Computed values

Calculations on a substitutional B impurity at the Ta site (BTa) in B-tantalum pentoxide with r²SCAN (remark: this charge state isn't settled) yield a μ_B in the PAW sphere at defect charge state q = +3 of 0.00 Bohr magnetons and a μ_B in the PAW sphere at defect charge state q = +1 of -0.01 Bohr magnetons.
Calculations on B on Ti's site in tetragonal BaTiO3 (P4mm) with r²SCAN (remark: the perfect host is probably unstable at 0 K; this charge state isn't settled) yield a μ_B in the PAW sphere at defect charge state q = +2 of -0.01 Bohr magnetons.
With r²SCAN, we obtain for a substitutional B impurity at the W site (BW) in monoclinic tungsten trioxide (P2$_1$/c, No. 14) (remark: this charge state isn't settled) a μ_B in the PAW sphere at defect charge state q = +2 of 0.00 Bohr magnetons.
With r²SCAN, we obtain for B on In's site in wurtzite InN (P63mc) (remark: this charge state isn't settled) a μ_B in the PAW sphere at defect charge state q = +1 of 0.00 Bohr magnetons.